zinc-blende BP, titanium interstitial, +1 charge state with 3 unpaired e⁻ by DFT (PBEsol) -> on-site force constant of Ti (in any direction) 29.7 eV/Å²